clean Ag(111), ordered monolayer of the alkyne C6H10 (R-C≡CH → RCC* + ½ H2, R = butyl), areal density 5.56 nm⁻², 2-molecule supercell | BEEF-vdW on rev-vdW-DF2 geometries (remark: not checked against measurements) | reaction energy per molecule relative to the uncoated surface and gas-phase molecules (negative = favorable): 0.06 eV | substrate work function before coating: 4.65 eV
clean Au(111), ordered monolayer of the carboxylic acid C8H8O2 (R-COOH → RCOO* + ½ H2, R = benzyl), areal density 3.92 nm⁻², 2-molecule supercell | rev-vdW-DF2 (remark: not checked against measurements; without the herringbone reconstruction) | reaction energy per molecule relative to the uncoated surface and gas-phase molecules (negative = favorable): -0.19 eV | SAM formation energy per area vs the unfunctionalized surface and gas-phase precursor (favorable when negative): -0.8 eV/nm² | substrate work function before coating: 5.50 eV
clean rutile SnO$_2$(110) slab, ordered monolayer of the amine C12H27N (R-NH2 → RNH2*, R = dodecyl), areal density 2.33 nm⁻², 1-molecule supercell | rev-vdW-DF2 (remark: not checked against measurements; sensitive to the slab's thickness) | reaction energy per molecule relative to the uncoated surface and gas-phase molecules (negative = favorable): -2.88 eV | SAM formation energy per area vs the unfunctionalized surface and gas-phase precursor (favorable when negative): -6.7 eV/nm²
clean Pt(111), ordered monolayer of the alkyne C10H18 (R-C≡CH → RCC* + ½ H2, R = octyl), areal density 5 nm⁻², 1-molecule supercell | rev-vdW-DF2 (remark: not checked against measurements) | reaction energy per molecule relative to the uncoated surface and gas-phase molecules (negative = favorable): -1.83 eV | SAM formation energy per area vs the unfunctionalized surface and gas-phase precursor (favorable when negative): -9.1 eV/nm² | substrate work function before coating: 5.99 eV
clean Ta(110), ordered monolayer of the amine C8H19N (R-NH2 → RNH2*, R = octyl), areal density 4.35 nm⁻², 1-molecule supercell | rev-vdW-DF2 (remark: not checked against measurements) | reaction energy per molecule relative to the uncoated surface and gas-phase molecules (negative = favorable): -1.57 eV | SAM formation energy per area vs the unfunctionalized surface and gas-phase precursor (favorable when negative): -6.8 eV/nm² | substrate work function before coating: 5.03 eV
bare Cu(100), ordered monolayer of the phosphonic acid C6H2F5O3P (R-PO(OH)2 → RPO3H* + ½ H2, R = pentafluorophenyl), 3.94 molecules per nm², 2 per cell | rev-vdW-DF2 (remark: not checked against measurements) | reaction energy per molecule relative to the uncoated surface and gas-phase molecules (negative = favorable): -2.07 eV | SAM formation energy per area vs the unfunctionalized surface and gas-phase precursor (favorable when negative): -8.2 eV/nm² | substrate work function before coating: 4.84 eV
clean h-La$_2$O$_3$(0001) surface, ordered monolayer of the alcohol C8H18O (R-OH → RO* + H*, R = octyl, H* on a surface anion), areal density 2.99 nm⁻², 2-molecule supercell | BEEF-vdW on rev-vdW-DF2 geometries (remark: not checked against measurements; includes a rearrangement of the surface) | reaction energy per molecule relative to the uncoated surface and gas-phase molecules (negative = favorable): -1.32 eV
clean Al(111), ordered monolayer of the thiol C6HF5S (R-SH → RS* + ½ H2, R = pentafluorophenyl), areal density 3.63 nm⁻², 2-molecule supercell | rev-vdW-DF2 (remark: not checked against measurements; a thicker slab binds a little more weakly) | reaction energy per molecule relative to the uncoated surface and gas-phase molecules (negative = favorable): -1.43 eV | SAM formation energy per area vs the unfunctionalized surface and gas-phase precursor (favorable when negative): -5.2 eV/nm²